At the r2SCAN+rVV10 level, Cs2AuTaS4 in Fddd, #70 shows an electron effective mass m* of 1.40 m_0.
According to r2SCAN+rVV10, (H3O)BF4 in P-1, #2 has an electron effective mass m* of 0.61 m_0.
At the r²SCAN level, ordered K1.5Na0.5BO3 in P-3m1, #164 shows an electron effective mass m* of 9.30 m_0.
At the r²SCAN level, BaPdF6 in R-3m, #166 shows an electron effective mass m* of 2.80 m_0.